We ran DFT-LDA on a sheet of WTe2 and found that its valence band maximum below the vacuum level is 4.97 eV.